1. amorphous SiO$_2$ with 4.1 OH per 100 Å² of surface, reaction O-H* + Hf(NMe2)4 → O-Hf(NMe2)3* + HNMe2 (Hf(NMe2)4 = tetrakis(dimethylamido)hafnium) at a full inhibitor layer of bis(dimethylamino)dimethylsilane (bound by SiMe2(NMe2)2 + H* → SiC4H12N* + C2H7N; 2.1 per nm²), less one molecule per cell,, 1.45 nm² periodic slab, gas held at 10 Pa: transition-state theory on HSE06-D3(BJ)//r²SCAN+rVV10 (remark: not checked against measurements; from a constrained structure, not a true saddle; one patch of a glass that a learned potential made; the reference layer relaxed to a lower form; the slab has a lower form; with estimated vibrations) log10 of net reaction events per site per second at 150 °C, disregarding competing reactions 1.6, log10 of net reaction events per site per second at 250 °C, disregarding competing reactions 0.3, log10 of net reaction events per site per second at 350 °C, disregarding competing reactions -0.6